According to MACE-MPA-0 (machine-learned potential), a neutral B vacancy defect (VB) (site 1 of 3) in LaBN2 (P-1) (24-atom supercell, referenced to the pure elements) has an E_form of 5.1 eV.
According to GLLB-SC, an atomically thin sheet of PbFI (P4/nmm) (layer count 1) has a calculated bandgap of 4.3 eV.
At the DFT-PBE level, rhombohedral ScF3 (R-3c) (remark: doubtful: the cell may not be fully relaxed) shows a ρ_calc of 2.542 g/cm3, a lattice parameter along the a axis of 5.728 angstrom and a c-axis lattice parameter of 14.06 angstrom. Measurements on it find a density of 2.62 g/cm³.
At the PBE+D3(BJ) level, an atomically thin sheet of MgSn2O3 (Cmc21) (2 layers thick) shows an average nearest-neighbor distance ⟨d_NN⟩ of 2.067 angstrom, a separation of the outermost nuclei along the surface normal of 18.00 angstrom and an average spacing between adjacent layers of 10.45 angstrom.
According to DFT-r2SCAN, In2PAs (R3m) has an average volume per atom of 27 Å3/atom.
According to DFT-PBEsol, Al2SbAs (P-4m2) has a G_VRH of 33.21 GPa, an E_VRH of 84.48 GPa and an enthalpy of mixing ΔH_mix from the F-43m end members AlSb and AlAs of 33.42 meV atom⁻¹.
At the DFT (LDA) level, the (100) surface of tetragonal YOCl (P4/nmm) (5.9 Å film) (remark: doubtful: it includes the strain energy of another functional's geometry) shows a surface formation energy of 1.3 J m⁻².
According to PBE0, Hf2Sn2S7Te (Cm) has a calculated largest spacing between adjacent energy levels near the Fermi level of 1.236 eV and a calculated electronic gap between occupied and empty levels of 1.236 eV.
At the DFT-PBE level, TiNiSi (F-43m) (remark: doubtful) shows a total (electronic + ionic) dielectric constant of 28.
According to DFT-PBE, the (10-10) surface of SnSi3 (P-3m1) (14.0 Å film, hydrogen-capped) has an E_vac − E_VBM of 4.2 eV.
At the DFT-PBE level, a Mn dopant on a Fe site (MnFe) in FeNiB2 (Pmn21) (x_Mn = 12.5%) shows a N(E) within ~0.4 eV of E_F of 0.533 states/eV per atom, a spin polarisation near the Fermi level of -25.10 %, a total magnetic moment per cell of 3.85 Bohr magnetons and a maximum local spin moment of 1.034 Bohr magnetons.
According to DFT-PBE, a neutral H interstitial in Pb2HfTiO6 (I4mm) (30-atom cell) has a largest atomic shift in the host crystal of 0.283 angstrom.
At the vdW-DF-cx level, neutral interstitial Cl (Cl_i) in CdI2-type MgCl2 (+1% biaxial strain in the (0001) plane, 72-atom supercell) shows a calculated largest spacing between adjacent energy levels near the Fermi level of 4.550 eV and a calculated electronic gap between occupied and empty levels of 0.000 eV. Experiment gives undoped MgCl2 (R-3m) a band gap of 9.2 eV.
According to DFT-PBEsol, the ZrTiSi2(100) surface (Pmn21) (slab thickness = 5.6 Å) has an average nearest-neighbor distance ⟨d_NN⟩ of 2.487 angstrom, a slab thickness d between the centres of the outermost atoms of 3.891 angstrom and a shortest interatomic distance d_min of 2.387 angstrom.
At the LAK level, Al3BP4 (P-43m) shows an average volume per atom of 18 Å3/atom.
At the MACE-MPA-0 (machine-learned potential) level, the In3NAs2(100) surface (Imm2) (slab thickness = 8.1 Å) shows a surface formation energy of 0.4 J m⁻².